DFT results

According to PBEsol, SnSi3CGe3 [Pm, no. 6] (+3% biaxial strain in the (001) plane) has a density of states within about 0.2 eV of the Fermi level of 0.163 states/eV per atom, an energy relative to the unstrained cell of 16.12 meV/atom and a mean in-plane stress, positive in tension of 4.267 GPa.

According to PBE, LuTiAl2O6 [P4/mmm] (at 2.5 GPa) has a density of states within about 0.2 eV of the Fermi level of 0.304 states/eV per atom, a spin polarisation near the Fermi level of 100 % and a largest spin moment on one atom of 0.982 μB.

At the rev-vdW-DF2 level, MoTaSTe3 [P3m1, no. 156] shows a density of states within about 0.2 eV of the Fermi level of 0.618 states/eV per atom.

According to LAK, LuFe2Si2 [I4/mmm, no. 139] has a density of states within about 0.2 eV of the Fermi level of 0.808 states/eV per atom.

According to PBE+D3, LiAg2Al [Fm-3m] has a density of states within about 0.2 eV of the Fermi level of 0.264 states/eV per atom and a mean Fermi velocity of 12.45 10⁵ m/s.

At the PBE+SOC level, δ-WN [P-6m2] (+1.6% biaxial strain in the (0001) plane, other dimensions held) shows a density of states within about 0.2 eV of the Fermi level of 0.553 states/eV per atom and a mean Fermi velocity of 6.258 10⁵ m/s.

According to PBE, In3Sn2 [C2/m] has a density of states within about 0.2 eV of the Fermi level of 0.483 states/eV per atom.

According to LDA, SnGe7 [P-43m] (remark: doubtful) has a density of states within about 0.2 eV of the Fermi level of 0.037 states/eV per atom.